Computed values

- clean TiN(100) surface, H2 adsorbed on a full inhibitor layer of butanoic acid (bound by nPrCOOH → C4H7O2* + ½ H2; 5.6 per nm²), 1.78 nm² cell: RPBE//r2SCAN+rVV10 (remark: r2SCAN+rVV10 missed its lab check on layers' densities and losses) molecular adsorption energy (negative if bound) 0.10 eV
- bare (0001) face of ruthenium, bis(cyclopentadienyl)dimethylhafnium adsorbed on a full inhibitor layer of butanal (bound by butanal → C4H7O* + ½ H2; 3.8 per nm²), 1.57 nm² cell: r2SCAN+rVV10 (remark: not checked against measurements) molecular adsorption energy (negative if bound) -0.72 eV
- HfO<sub>2</sub> (amorphous, bare surface), HfCl4 adsorbed on a full inhibitor layer of aniline (bound by aniline → C6H6N* + H*; 1.7 per nm²), less one molecule per cell,, 1.19 nm² cell: rev-vdW-DF2//r2SCAN+rVV10 (remark: not checked against measurements; one patch of a glass that a learned potential made; the reference layer relaxed to a lower form) molecular adsorption energy (negative if bound) -2.56 eV
- bare W(110), (cyclopentadienyl)tris(dimethylamido)zirconium adsorbed on a full inhibitor layer of (dimethylamino)trimethylsilane (bound by SiMe3(NMe2) → SiC5H14N* + ½ H2; 2.0 per nm²), 1.48 nm² cell: r2SCAN+rVV10 (remark: not checked against measurements) molecular adsorption energy (negative if bound) -0.77 eV
- a-SiO<sub>2</sub> with an OH site density of 4.1 sites/nm², MoO2Cl2 adsorbed on a full inhibitor layer of (dimethylamino)dimethyl(octyl)silane (bound by SiMe2(nOct)(NMe2) + H* → SiC10H23* + C2H7N; 2.8 per nm²), less one molecule per cell,, 1.45 nm² cell: r2SCAN+rVV10 (remark: not checked against measurements; one patch of a glass that a learned potential made; the reference layer relaxed to a lower form; the slab has a lower form) molecular adsorption energy (negative if bound) -0.62 eV